Calculated properties

According to PET-MAD-S 1.6 (machine-learned potential), NaRaSF (P4/nmm, tetragonal) has an elastic stiffness c44 of 8.81 GPa, a Poisson's ratio (Hill) of 0.363, a longitudinal sound speed in the polycrystalline material of 3.365 km s⁻¹, an aggregate shear-wave velocity VS of 1.561 km s⁻¹ and an elastic Debye temperature θD of 181.6 K.